Within HSE06, BeSeO4 in I-4 is found to have a calculated band gap of 6.57 eV.